Simulation summary

Task: estimate the PET-MAD-S 1.6 (machine-learned potential) result for In<sub>3</sub>PSb<sub>2</sub> (I-4m2) (+1.5% biaxial strain parallel to (001), zero out-of-plane strain).
Answer: lowest Γ-point phonon frequency excluding acoustic modes (imaginary reported as negative) 44.07 cm⁻¹

Task: estimate the PET-OMat-S (machine-learned potential) result for CoP<sub>6</sub>Te<sub>2</sub> (P-62m) (remark: doubtful: it relaxed to a cell whose proportions differ from the given one's by over 8%).
Answer: lowest Γ-point phonon frequency excluding acoustic modes (imaginary reported as negative) -258.3 cm⁻¹

Q: What does PET-OMat-S (machine-learned potential) give for Cd<sub>2</sub>SSe (P-4m2) (+4.5% biaxial strain parallel to (001), zero out-of-plane strain)?
A: The lowest Γ-point phonon frequency excluding acoustic modes (imaginary reported as negative) is 52.70 cm⁻¹.

Q: What does r²SCAN give for Pb<sub>2</sub>TeS (R-3m) (-1.5% (0001) biaxial strain)?
A: The lowest Γ-point phonon frequency excluding acoustic modes (imaginary reported as negative) is 24.82 cm⁻¹.

Task: estimate the PET-MAD-S 1.6 (machine-learned potential) result for W<sub>2</sub>MoO<sub>9</sub> (Cmmm).
Answer: lowest Γ-point phonon frequency excluding acoustic modes (imaginary reported as negative) -353.2 cm⁻¹

Task: estimate the PBEsol result for Ta3NbC4 (Cmmm).
Answer: lowest Γ-point phonon frequency excluding acoustic modes (imaginary reported as negative) 88.10 cm⁻¹

Task: estimate the MACE-MPA-0 (machine-learned potential) result for HfNbO4 (P-4m2).
Answer: lowest Γ-point phonon frequency excluding acoustic modes (imaginary reported as negative) 60.43 cm⁻¹

Q: What does SevenNet-l3i5 (machine-learned potential) give for La2CoO4 (I4/mmm)?
A: The lowest Γ-point phonon frequency excluding acoustic modes (imaginary reported as negative) is 39.53 cm⁻¹.

Task: estimate the MACE-MPA-0 (machine-learned potential) result for NbTa<sub>2</sub> (P-3m1).
Answer: lowest Γ-point phonon frequency excluding acoustic modes (imaginary reported as negative) -47.63 cm⁻¹

Q: What does PBEsol give for B2 WMo (Pm-3m) (-3% [111] uniaxial strain)?
A: The lowest Γ-point phonon frequency excluding acoustic modes (imaginary reported as negative) is 183.6 cm⁻¹.

Task: estimate the LDA result for TiTaSi<sub>2</sub> (Pmmm).
Answer: lowest Γ-point phonon frequency excluding acoustic modes (imaginary reported as negative) -64.73 cm⁻¹

Q: What does PBEsol give for zinc-blende GaSb (+0.8% [001] uniaxial strain)?
A: The lowest Γ-point phonon frequency excluding acoustic modes (imaginary reported as negative) is 220.5 cm⁻¹.

Q: What does PBE give for Na<sub>3</sub>ScCl<sub>6</sub> (P2<sub>1</sub>/c) (-2.4% (001) biaxial strain)?
A: The lowest Γ-point phonon frequency excluding acoustic modes (imaginary reported as negative) is 37.23 cm⁻¹ and the orientationally averaged electronic relative permittivity ε<sub>r</sub>,∞ is 2.897.

Task: estimate the PBEsol result for MgPbSe<sub>2</sub> (R-3m).
Answer: lowest Γ-point phonon frequency excluding acoustic modes (imaginary reported as negative) 66.83 cm⁻¹

Task: estimate the PBEsol result for Zn<sub>5</sub>S<sub>2</sub>Se<sub>2</sub>Te (I-4m2).
Answer: lowest Γ-point phonon frequency excluding acoustic modes (imaginary reported as negative) 45.29 cm⁻¹

Task: estimate the PBE result for K<sub>2</sub>TaNbO<sub>6</sub> (P4/mmm).
Answer: lowest Γ-point phonon frequency excluding acoustic modes (imaginary reported as negative) -213.6 cm⁻¹

Task: estimate the PET-OMAD-S (machine-learned potential) result for TaMoN (R3m).
Answer: lowest Γ-point phonon frequency excluding acoustic modes (imaginary reported as negative) 134.9 cm⁻¹

Q: What does PET-OMat-S (machine-learned potential) give for cubic perovskite CaMoO3 (Pm-3m) (on the lattice of SrMoO3)?
A: The lowest Γ-point phonon frequency excluding acoustic modes (imaginary reported as negative) is -122.8 cm⁻¹.

Q: What does PBEsol give for an atomically thin sheet of NbO<sub>2</sub> (uniaxially strained by -0.8% along a shortest lattice vector)?
A: The lowest Γ-point phonon frequency excluding acoustic modes (imaginary reported as negative) is 285.5 cm⁻¹.

Task: estimate the LDA result for an atomically thin sheet of PbS.
Answer: lowest Γ-point phonon frequency excluding acoustic modes (imaginary reported as negative) 39.27 cm⁻¹

Task: estimate the PBEsol result for YSc<sub>2</sub>In<sub>2</sub>N<sub>5</sub> (R-3m).
Answer: lowest Γ-point phonon frequency excluding acoustic modes (imaginary reported as negative) 80.36 cm⁻¹

Q: What does EAM (force field) give for CoPtNi (P3m1)?
A: The lowest Γ-point phonon frequency excluding acoustic modes (imaginary reported as negative) is 82.10 cm⁻¹.

Q: What does rigid-ion Morse (force field) give for SnSi<sub>3</sub>O<sub>8</sub> (R3m)?
A: The lowest Γ-point phonon frequency excluding acoustic modes (imaginary reported as negative) is -171.2 cm⁻¹.

Task: estimate the PET-MAD-S 1.6 (machine-learned potential) result for TiPtSi (Pnma) (-4.5% (001) biaxial strain).
Answer: lowest Γ-point phonon frequency excluding acoustic modes (imaginary reported as negative) 83.04 cm⁻¹

Measurements on MgTiO3 (geikielite (hexagonal), R-3) find a refractive index of 2.19 (mean index).
Q: What does PBEsol give for MgTiO<sub>3</sub> (P4mm)?
A: The lowest Γ-point phonon frequency excluding acoustic modes (imaginary reported as negative) is 86.76 cm⁻¹, the orientationally averaged electronic relative permittivity ε<sub>r</sub>,∞ is 4.221 and the isotropically averaged refractive index n(λ → ∞) is 2.054.

Q: What does PBEsol give for MoAl3 (I4/mmm)?
A: The lowest Γ-point phonon frequency excluding acoustic modes (imaginary reported as negative) is 197.8 cm⁻¹.

Task: estimate the SCAN result for half-Heusler YPdBi.
Answer: lowest Γ-point phonon frequency excluding acoustic modes (imaginary reported as negative) 132.3 cm⁻¹

Q: What does PET-OMAD-S (machine-learned potential) give for Sn<sub>3</sub>Si<sub>2</sub>C<sub>3</sub> (Amm2)?
A: The lowest Γ-point phonon frequency excluding acoustic modes (imaginary reported as negative) is -93.30 cm⁻¹.

Task: estimate the PET-OMat-S (machine-learned potential) result for TiRhAl<sub>2</sub> (Pmc2<sub>1</sub>).
Answer: lowest Γ-point phonon frequency excluding acoustic modes (imaginary reported as negative) 57.24 cm⁻¹

Task: estimate the rigid-ion Morse (force field) result for MgCu2SiO4 (P-3m1).
Answer: lowest Γ-point phonon frequency excluding acoustic modes (imaginary reported as negative) -178.9 cm⁻¹

Task: estimate the MACE-MPA-0 (machine-learned potential) result for AgSn (P-6m2).
Answer: lowest Γ-point phonon frequency excluding acoustic modes (imaginary reported as negative) 62.04 cm⁻¹

Q: What does AM05 give for CuAlTe<sub>2</sub> (P3m1) (-1% (0001) biaxial strain)?
A: The lowest Γ-point phonon frequency excluding acoustic modes (imaginary reported as negative) is 36.01 cm⁻¹.